Q: What does r2SCAN give for Hf at the coincidence interface of Mo(110) with Ti-terminated TiN(111) (one solute atom per 0.98 nm², matched at 14:13 surface cells, rotated by 0.8°, TiN strained by 0.2% and -2.7%) (remark: not checked against measurements; an idealized interface, with no sites tried inside the TiN)?
A: The E_seg^FS, solute from a bulk substitutional site in Mo to the TiN fracture surface (negative = binding) is 1.55 eV.